Simulation summary

| Crystal | Symmetry | Case | Method | Remark | Result |
|---|---|---|---|---|---|
| Nb | Im-3m | - | PBEsol + non-self-consistent spin-orbit coupling on rescaled r²SCAN geometries | not checked against measurements | bulk ballistic conductance per area at 300 K (along [001]) 1.97 ×10¹⁵ S/m² |
| RuSi | Pm-3m | - | PBEsol + non-self-consistent spin-orbit coupling on rescaled r²SCAN geometries | not checked against measurements | bulk ballistic conductance per area at 300 K (along [10-1]) 0.431 ×10¹⁵ S/m² |
| intermetallic Mo3Al | Pm-3n, cubic | - | DFT-r2SCAN | not checked against measurements | bulk ballistic conductance per area at 300 K (along [100]) 0.575 ×10¹⁵ S/m² |
| niobium arsenide | I41md, tetragonal | - | PBEsol + non-self-consistent spin-orbit coupling on rescaled r²SCAN geometries | not checked against measurements | bulk ballistic conductance per area at 300 K (along [010]) 0.0464 ×10¹⁵ S/m² |
| Ag | Fm-3m | - | PBEsol + non-self-consistent spin-orbit coupling on rescaled r²SCAN geometries | not checked against measurements | bulk ballistic conductance per area at 300 K (along [001]) 0.870 ×10¹⁵ S/m² |
| Mo | Im-3m | - | DFT-r2SCAN | not checked against measurements | bulk ballistic conductance per area at 300 K (along [001]) 1.23 ×10¹⁵ S/m² |
| titanium trialuminide | I4/mmm, tetragonal | Strukturbericht D0_22 | PBEsol on rescaled r²SCAN geometries | not checked against measurements | bulk ballistic conductance per area at 300 K (along [1-10]) 0.490 ×10¹⁵ S/m² |
| tantalum phosphide | I41md, tetragonal | - | DFT-r2SCAN | not checked against measurements | bulk ballistic conductance per area at 300 K (along [010]) 0.0511 ×10¹⁵ S/m² |